Within r2SCAN meta-GGA, Li diffusing interstitially in Ti (P6₃/mmc) (remark: this method missed its lab check; a lower path may be missing) is found to have an E_saddle,max − E_sub of 1.99 eV.
Within PBEsol on r2SCAN geometries, Pd diffusing interstitially in Zr (P6₃/mmc) (remark: the same calculation in r2SCAN missed its lab check) is found to have an E_saddle,max − E_sub of 1.63 eV.